DFT-PBEsol gives ordered PtSi<sub>0.25</sub>Ge<sub>0.75</sub> (Pm) a lattice parameter a of 5.710 angstrom, a lattice parameter b of 3.681 angstrom, a unit-cell parameter c of 6.036 angstrom, a density ρ of 13.43 g cm⁻³, a nearest-neighbor distance averaged over all atoms of 2.465 angstrom and a cell angle beta (conventional cell) of 90.18 degrees.
optB88-vdW predicts that ordered TiSi<sub>0.75</sub>Ge<sub>0.25</sub> (Pmmm) (remark: doubtful: it includes the strain energy of another functional's geometry) has an enthalpy of formation of -0.44 eV atom⁻¹.